formula; case; theory; remark; energy of molecular adsorption, with negative values meaning bound [eV]
a-SiO2 with an OH site density of 4.1 sites/nm²; "(cyclopentadienyl)tris(dimethylamido)hafnium adsorbed on a full inhibitor layer of HCOOH (bound by HCOOH + OH* → CHO2* + H2O; 4.1 per nm²), less one molecule per cell,, 1.45 nm² supercell"; optB88-vdW//r2SCAN+rVV10; "not checked against measurements; one patch of a glass that a learned potential made; the slab has a lower form"; -1.29